First-principles data

When KInP2S7 (space group C2, No. 5) is calculated with r2SCAN, the shortest K nearest-neighbour distance is 3.379 Å and the maximum distance from K to its first-shell neighbors is 3.553 Å.

We ran r2SCAN on K2NbCl2Br4 (space group C2/m, No. 12) and found that its shortest K nearest-neighbour distance is 3.242 Å and its maximum distance from K to its first-shell neighbors is 3.740 Å.